First-principles data

TM gives platinum at the silver position (next to 11 Ag and 1 As) in Ag8 As1 in I4/mmm (1 out of 24) (remark: doubtful: it includes the strain energy of another functional's geometry) a ΔE_sub of -0.15 eV.
LC-ωPBE gives Al1 Fe1 Mg1 O4 in Imma a calculated maximum gap around the Fermi energy of 9.665 eV, a calculated gap between the highest occupied and lowest unoccupied levels of 9.665 eV and a largest local magnetic moment (spin contribution) of 4.170 μB.
PBEsol+DMFT gives the Fe1 Pd5 (010) surface in Cmmm (5.7 Å thick layer) a largest lasting magnetic moment of any d shell in the paramagnetic regime of 2.985 μB and a maximum instantaneous local moment of a d shell of 3.088 μB.
MACE-MPA-0 (machine-learned potential) gives the Lu2 Te3 (001) surface in Fddd (6.3 Å thick layer) a surface energy σ of 0.37 J m⁻².